Q: What does PBEsol give for vanadium aluminum carbide (V3AlC2) (#194)?
A: The density of states within about 0.4 eV of the Fermi energy is 0.499 states/eV per atom.

Q: What does PBEsol give for titanium niobium tungsten carbide (TiNb5W2C4) (#6) (+1.6% [001] uniaxial strain)?
A: The density of states within about 0.4 eV of the Fermi energy is 0.433 states/eV per atom, the strain-induced change in total energy is 3.510 meV per atom and the uniaxial stress (tension positive) is 5.720 GPa.